| crystal | space group | functional | result |
|---|---|---|---|
| NaLi2MnO4 | No. 31 | r2SCAN with spin–orbit coupling | spin magnetization 0.26 T |
| KCeCu2P2 | No. 164 | r2SCAN | net spin moment 0.17 μB/atom |
| CaMg30SnO32 | No. 123 | r2SCAN | nearest-neighbour bond length d(Mg–O) 1.96 angstrom; nearest-neighbour bond length d(Ca–O) 2.22 angstrom; nearest-neighbour bond length d(Sn–O) 2.30 angstrom |
| Sr2PdCu4Ga3 | No. 115 | r2SCAN | nearest-neighbour bond length d(Cu–Ga) 2.45 angstrom; nearest-neighbour bond length d(Pd–Cu) 2.55 angstrom; nearest-neighbour bond length d(Sr–Cu) 3.23 angstrom |